Simulation summary

crystal; space group; theory; mean distance from O to its 2 nearest neighbours [Å]; mean distance from S to its 2 nearest neighbours [Å]
Ti4N4SO; Cm; DFT-PBE; 1.832; 2.291
monoclinic AlInS2O; C2; DFT-PBEsol; 1.976; 2.377